Calculated properties

r²SCAN run on Ba2CuZn3Ga4 intermetallic in P-4m2, no. 115 finished: real part of the dielectric constant at a wavelength of 633 nm = -6.6, imaginary relative permittivity (2nk) at 633 nm = 14
r²SCAN run on Pd2SbO6 in P42/mnm, no. 136 finished: ρλ along the worst axis = 51.2 ×10⁻¹⁶ Ω m²